Simulation summary

Crystal; Space group; Case; Method; Remark; Result
fcc nickel; -; W(Ni) center, 1 in 27; DFT-PBEsol; -; "spin polarisation near the Fermi level -48.19 %; largest spin moment on one atom 0.615 μB"
orthorhombic BaCaSb₂Zn; Cmc2₁; neutral V(Sb) center (8-fold site), 30-atom cell, from the pure elements; DFT-r2SCAN; -; formation energy 3.24 eV
Y5Sc3Sb8; R-3m; neutral Sb vacancy (next to 2 Sc and 4 Y), 32-atom cell, from the pure elements; DFT-r2SCAN; -; formation energy 3.36 eV
orthorhombic cesium bromodiiodide; Pnma; (001) surface plane, 14.5 Å film; HSEsol; -; computed band gap 2.88 eV
rhombohedral As₁₄AuTe₂₀; R3; -; DFT-r2SCAN; -; computed gap between filled and empty levels 0.000 eV
orthorhombic AlBGaN₃; Cmc2₁; neutral Nᵢ center, 24-atom cell, from the pure elements; DFT-PBEsol; -; formation energy 2.39 eV
rhombohedral ordered ZnS₀.₇₅Te₀.₂₅; R3m; (112̄0) surface plane, 5.9 Å film; DFT-HSE06; -; surface energy 0.35 J/m²
WSSe; Pmma; neutral Se interstitial, 24-atom cell, from the pure elements; vdW-DF3-opt1; doubtful: it includes the strain energy of another functional's geometry; formation energy 2.77 eV
tetragonal BiIn₂Ni₄Sn₅; P4̄2m; -; DFT-r2SCAN; -; "density of states within about 0.4 eV of the Fermi level 0.405 states/eV per atom; energy of mixing from Ni2InSn3 and Ni2InBi3 in the P42/mcm structure 22.99 meV/atom"
tetragonal As₃AuLa₂Rh₄; P4̄m2; neutral Rhᵢ center, 30-atom cell; DFT-HSE06; doubtful: the average over energy may be far from the value at the Fermi level itself, and can even change the other way; density of states within about 0.4 eV of the Fermi level 0.374 states/eV per atom
MgHf3N; Cmcm; -; BEEF-vdW; -; density of states within about 0.2 eV of the Fermi level 0.584 states/eV per atom
Zr5Fe4Rh; P4/mmm; (101) surface, 9.3 Å film; DFT-PBEsol; -; computed band gap 0.00 eV
tetragonal N₄NbTiZr₂; P4mm; neutral V(Ti) center, 32-atom cell, from the pure elements; rMS-RPBEl; doubtful: it includes the strain energy of another functional's geometry; formation energy 2.24 eV
VCoSi; Pnma; (001) surface, 13.5 Å film; optPBE-vdW; -; density of states within about 0.2 eV of the Fermi level 0.956 states/eV per atom
cubic Al₁₆Rh₇Ti₆; Fm3̄m; neutral Rh(Ti) center, 29-atom cell, from the pure elements; DFT (LDA); doubtful: it includes the strain energy of another functional's geometry; formation energy -0.14 eV
YPd4Zn8; C2/m; neutral Zn vacancy (site 2 of 4), 26-atom cell, from the pure elements; PET-OMat-S (machine-learned potential); -; formation energy 0.81 eV